Calculated properties

[HSE06+D3] BaLiSb (Pnma): magnetic moment per atom = 0.0 Bohr magnetons per atom
[r2SCAN meta-GGA] BaNb2O6 (P4): e_33,max = 4.98 C/m², maximum longitudinal piezoelectric strain coefficient = 38.1 pC/N, piezoelectric voltage coefficient g_33 along the direction of its maximum = 98.2 mV m/N, largest shear component of the piezoelectric tensor d_ij = 65.0 pC/N, hydrostatic piezoelectric charge coefficient = 20.0 pC/N, maximum thickness-mode coupling k_t² for longitudinal bulk acoustic waves = 42.0 %
[r2SCAN meta-GGA] Li2PbO3 (C2/m): ε_∞ = 4.26, lowest optic-mode frequency ω_opt,min = 57 cm⁻¹, maximum phonon frequency ω_max at Γ (with NAC) = 589 cm⁻¹, in-phase vibration frequency of Li and its periodic replicas = 290 cm⁻¹
[r2SCAN meta-GGA] SrZnGa (P-6m2): crystal density = 4.97 g cm⁻³, energy above the convex hull of competing phases = 13 meV per atom, D(E_F) = 0.56 per eV per atom
[r²SCAN+rVV10] Ba3I5Cl (Imm2): mean atomic volume = 45 A^3/atom
[r²SCAN with independent particles and HSE06's gap] TlSbSe2 (R3m), gap: HSE06, wavelength: 589, thickness: 500: high-frequency dielectric constant ε_∞ in the independent-particle approximation = 17.48
[HSE06 hybrid DFT] vacancy-ordered double perovskite Cs2TeI6: calculated direct gap E_g^dir = 2.13 eV
[DFT (PBEsol)] ThC2 (P3121): smallest principal plasma frequency = 2.51 eV, intraband plasma frequency maximised over crystal directions = 5.95 eV, r.m.s. velocity on the Fermi surface = 6.41 10⁵ m/s, ρλ figure of merit = 12.9 10⁻¹⁶ Ω m², minimum ρλ over the transport axes = 9.4 10⁻¹⁶ Ω m², ρλ along the worst axis = 47.6 10⁻¹⁶ Ω m²
[r2SCAN meta-GGA] Pd2ThB2C (I4/mmm): crystal density = 10.04 g cm⁻³, crystal binding energy relative to isolated atoms = 6.24 eV per atom, D(E_F) = 0.569 per eV per atom
[PBEsol with the coupling to phonons] PbPdRhSb (P3m1): Sommerfeld coefficient = 6.97 mJ/(mol K²)
[r2SCAN meta-GGA] Li3OF (R-3m): formation energy = -2.4 eV per atom
[r2SCAN meta-GGA] Ti3ZrAs2 (I4mm): electrical resistivity at 300 K = 24 μΩ-cm